Formula & Symmetry & System & Functional & Remark & Minimum eigenvalue of ΔPij = Pij(saddle) − ⟨Pij(ground state)⟩, averaged over orientations, P being the elastic dipole tensor (positive for expansion) [eV] & Middle eigenvalue of ΔP = P_saddle − ⟨P_ground state⟩, with ⟨ ⟩ the average over orientations (positive for lattice expansion) [eV] & Highest principal value of the activation elastic dipole tensor (saddle point minus orientation-averaged ground state, positive for expansion) [eV] \\
\hline
θ-tantalum nitride & - & vacancy-mediated Si diffusion on the Ta sublattice, path: the lowest for long-range travel within one plane & r2SCAN & not checked against measurements & 4.4 & 6.0 & 15.3 \\
rocksalt titanium nitride & Fm-3m, #225 & vacancy-mediated Nb diffusion on the Ti sublattice, path: the lowest for long-range travel & r2SCAN & not checked against measurements & -1.4 & 4.7 & 30.3 \\
α-quartz SiO2 & P3221 & Hf migration by the interstitial mechanism, path: the lowest for long-range travel along one line, charge +4 & HSE06 & depends on the cell's size; a rival form or path lies close; not checked against measurements & -7.9 & 4.3 & 10.1 \\
m-zirconium dioxide & - & migration of the Ru interstitial, path: the lowest for long-range travel within one plane, charge +1 & r2SCAN & a rival form or path lies close; the supercell may bias an open shell's anisotropy; not checked against measurements & -4.9 & 6.5 & 12.9 \\
hafnon (hafnium silicate) & - & migration of the Mg interstitial, path: the lowest for long-range travel along one line, charge +2 & r2SCAN & not checked against measurements & -0.9 & 2.5 & 3.5 \\
corundum (aluminum oxide) & - & vacancy-mediated C diffusion on the O sublattice, path: the lowest for long-range travel, charge -2 & r2SCAN & a rival form or path lies close; not checked against measurements & 0.9 & 7.4 & 8.6 \\
bixbyite scandia & - & migration of the H interstitial, path: the lowest for long-range travel, charge +1 & r2SCAN & not checked against measurements & -1.7 & 0.0 & 4.6 \\
3C-silicon carbide & - & migration of the H interstitial, path: the lowest for long-range travel, charge +1 & HSE06 & not checked against measurements & -6.6 & 1.6 & 1.7 \\
anatase TiO2 & I41/amd & Li migration by the interstitial mechanism, path: the lowest for long-range travel, charge +1 & r2SCAN & not checked against measurements & -4.5 & 1.4 & 4.0 \\
MgO & Fm-3m & F migration by the interstitial mechanism, path: the lowest for long-range travel, charge +1 & HSE06 & not checked against measurements & -6.7 & 1.0 & 8.6 \\
wurtzite ZnO & P63mc & Cu migration by the interstitial mechanism, path: the lowest for long-range travel within one plane, charge +1 & PBEsol & a rival form or path lies close; not checked against measurements & -3.1 & -2.5 & -1.2 \\
hcp Ru & P63/mmc & Cr migration by the vacancy mechanism, path: the lowest for long-range travel, on Ru's site, paired with a vacancy of Ru & r2SCAN & a rival form or path lies close; the same calculation in PBEsol missed its lab check & 0.2 & 0.9 & 10.7 \\
diamond-cubic germanium & - & migration of the vanadium interstitial, path: the lowest for long-range travel, charge +2 & r2SCAN & this method missed its lab check & 3.2 & 3.2 & 5.9 \\
rutile germania & - & vacancy-mediated N diffusion on the O sublattice, path: the lowest for long-range travel, charge +1 & PBEsol & a rival form or path lies close; not checked against measurements & -9.3 & 3.3 & 8.9 \\
cubic gallium arsenide & - & migration of the La interstitial, path: the lowest for long-range travel, charge +3 & HSE06 & the same calculation in r2SCAN missed its lab check & -4.0 & 5.2 & 5.4 \\
C54-titanium disilicide & - & migration of the F interstitial, path: the lowest for long-range travel along one line & PBEsol & a rival form or path lies close; not checked against measurements & -5.9 & 1.9 & 3.4 \\